Computed values

Within HSE06, a germanium dopant on an aluminum site in WAlO4 (C2/m) (1 in 6) (remark: doubtful: two programs disagree under PBEsol) is found to have a calculated widest gap near the Fermi level of 1.125 eV and a net spin moment of the cell of 1 μB.
Within SevenNet-l3i5 (machine-learned potential), neutral oxygen at an interstitial site in Cs2LuAgBr6 (Fm-3m) (30-atom cell, from the pure elements) is found to have a defect formation energy of 0.13 eV.